{"formula": "Ru segregated at the Σ5 (210)[001] symmetric tilt grain boundary in fcc Ir", "case": "substituting on the most open Ir site, one solute atom per 0.83 nm²", "xc": "r2SCAN", "remark": "this method missed its lab check", "segregation energy from a substitutional site in bulk Ir (negative if bound) [eV]": 0.21}